Calculations on Pd₃S [Cmcm, #63] with DFT-r2SCAN yield a bulk resistivity at room temperature of 30.0 uOhm cm.

Calculations on Ir₂GdSi₂ [P4/nmm, #129] with DFT-PBEsol yield a bulk resistivity at room temperature of 46.0 uOhm cm.